formula, functional, length of the breaking C-O bond in the transition state [Å], magnitude of the TS imaginary frequency with the slab atoms held fixed [cm⁻¹], net Bader charge of the adsorbate at the transition state [e], zero-point vibrational energy correction to the forward reaction barrier [eV]
CH3C(O)CHC(CH2)O* dissociation to CH3CCHC(CH2)O* + O* on the CoSi(100) surface exposing both Co and Si, rev-vdW-DF2, 1.98, 380, -2.08, -0.09
dissociation of adsorbed HCHO into adsorbed CH2 and O on Ir(211), rev-vdW-DF2, 2.18, 271, -0.59, -0.07
dissociation of adsorbed CH3C(CH)O into adsorbed CH3CCH and O on Mo(110), rev-vdW-DF2, 1.62, 362, -1.61, -0.04